Simulation summary

crystal & case & theory & remark & result \\
\hline
otherwise H-terminated Si(111) & reaction PH3(g) → PH2* + H* (dissociative adsorption) at two neighbouring top atoms (bare Si and bare Si), 1.15 nm² supercell & rev-vdW-DF2//r²SCAN+rVV10 & not checked against measurements & reactant adsorption energy (negative if bound) -1.14 eV; energy of reaction, from isolated reactants to product -2.62 eV \\
α-cristobalite SiO2(101) with 4.9 single silanols per nm² & reaction O-GaEt2* + NH3 → O-GaEt(NH2)* + C2H6 (co-reactant's ligand exchange; following O-H* + GaEt3 → O-GaEt2* + C2H6; the grafted Ga is bonded to one O and one OH of the surface), 1.63 nm² cell & rev-vdW-DF2//r²SCAN+rVV10 & not checked against measurements & reactant adsorption energy (negative if bound) -0.92 eV; E(separated products) − E(separated reactants) -0.40 eV; reaction energy at the most stable site found, from separated reactants to separated products -0.78 eV; reaction energy from separated reactants to adsorbed products, before desorption -0.65 eV; energy cost of desorbing the gaseous product from the surface 0.25 eV \\